{"formula": "2-atom Mg cluster on TiN(111) terminated by a complete NH layer at the positions of the next N layer", "case": "lowest flat-lying form", "xc": "r²SCAN+rVV10", "remark": "an idealized termination", "shortest Mg-Mg distance within the cluster [Å]": 2.98, "shortest distance to a surface N atom [Å]": 2.09, "net Bader charge on the cluster [e]": 2.30, "net Hirshfeld spin moment on the cluster [μB]": 0.0, "adhesion energy against the free cluster frozen in this shape (positive if bound) [eV]": 3.41}
{"formula": "magnesium cluster (n = 6) on a monolayer MoSe2 support", "case": "lowest heaped or upright form", "xc": "r²SCAN+rVV10", "shortest Mg-Mg distance within the cluster [Å]": 2.87, "shortest distance to a surface Se atom [Å]": 2.75, "net Hirshfeld spin moment on the cluster [μB]": 0.0, "adhesion energy against the free cluster frozen in this shape (positive if bound) [eV]": 2.80}
{"formula": "3-atom Mg cluster on the Rh(111) surface", "case": "lowest flat-lying form", "xc": "PBEsol", "shortest Mg-Mg distance within the cluster [Å]": 3.12, "shortest distance to a surface Rh atom [Å]": 2.52, "net Bader charge on the cluster [e]": 3.33, "net Hirshfeld spin moment on the cluster [μB]": 0.0, "adhesion energy against the free cluster frozen in this shape (positive if bound) [eV]": 7.37}